First-principles data

formula & system & theory & remark & substrate work function before coating [eV] \\
\hline
bare Al(111) surface & ordered monolayer of the thiol C12H26S (R-SH → RS* + ½ H2, R = dodecyl), 3.63 molecules per nm², 1 per cell & rev-vdW-DF2 & not checked against measurements & 4.27 \\
bare W(110) & ordered monolayer of the carboxylic acid C8H8O2 (R-COOH → RCOO* + ½ H2, R = benzyl), 4.04 molecules per nm², 2 per cell & optB88-vdW on rev-vdW-DF2 geometries & not checked against measurements; noisy by about 0.05 eV & 5.06 \\
bare Pt(111) surface & ordered monolayer of the phosphonic acid C6H6F9O3P (R-PO(OH)2 → RPO3H* + ½ H2, R = 1H,1H,2H,2H-perfluorohexyl), 3 molecules per nm², 1 per cell & optB88-vdW on rev-vdW-DF2 geometries & not checked against measurements; noisy by about 0.05 eV & 6.00 \\
bare Ir(111) surface & ordered monolayer of the carboxylic acid C13H10O2 (R-COOH → RCOO* + ½ H2, R = biphenyl-4-yl), 4.49 molecules per nm², 2 per cell & BEEF-vdW on rev-vdW-DF2 geometries & not checked against measurements & 5.72 \\
bare Ti(0001) & ordered monolayer of the phosphonic acid C18H39O3P (R-PO(OH)2 → RPO3H* + ½ H2, R = octadecyl), 4.49 molecules per nm², 1 per cell & rev-vdW-DF2 & not checked against measurements; r2SCAN+rVV10's magnetism here may be an artefact & 4.59 \\
pristine RuO$_2$(110) & ordered monolayer of the alcohol C12H26O (R-OH → RO* + H*, R = dodecyl, H* on a surface anion), 2.55 molecules per nm², 1 per cell & r2SCAN+rVV10 on rev-vdW-DF2 geometries & not checked against measurements; r2SCAN+rVV10's magnetism here may be an artefact & 5.61 \\